Calculated properties

Crystal; Symmetry; Theory; Result
Hf2ZrPt4Sb4; I-42m; r2SCAN shifted to the HSE06 gap; "refractive index in the long-wavelength limit 3.84; ε_inf 14.8; refractive index n (λ = 589 nm) 5.14; double refraction at long wavelengths 0.060; Δn(589 nm) 0.128; direct optical absorption onset E_onset at 1 μm⁻¹ 1.87 eV"
CuF6FeMg; P4_2nm, #102; r2SCAN+U shifted to the HSE06 gap; "refractive index in the long-wavelength limit 2.01; ε_inf 4.03; refractive index n (λ = 589 nm) 0.85; double refraction at long wavelengths 0.181; Δn(589 nm) 0.242; direct optical absorption onset E_onset at 1 μm⁻¹ 1.33 eV"
BrPb2Sb; R-3m, #166; r2SCAN+rVV10; "PDOS(E_F) of lead 6s orbitals per eV per atom of Pb 0.00; PDOS(E_F) of lead 6p orbitals per eV per atom of Pb 0.002; PDOS(E_F) of antimony 5s orbitals per eV per atom of Sb 0.001; PDOS(E_F) of antimony 5p orbitals per eV per atom of Sb 0.001; PDOS(E_F) of bromine 4p orbitals per eV per atom of Br 0.00"
NiSbZn; F-43m, #216; r2SCAN; "elastic stiffness C11 159 GPa; elastic stiffness C12 88.8 GPa; elastic stiffness C44 45.9 GPa"